Computed values

Crystal & System & Theory & Shortest O_ads–Hf_surf bond distance [Å] & H-bond distance (shortest), adsorbate O-H donor, H···O acceptor [Å] & Maximum change in O–H bond length upon adsorption [Å] & Maximum change in C–O bond length upon adsorption [Å] \\
\hline
iPrOH adsorbed on bare monoclinic HfO2(-111) & molecularly adsorbed at 0.76 per nm² & r²SCAN+rVV10 & 2.21 & 1.50 & 0.084 & 0.013 \\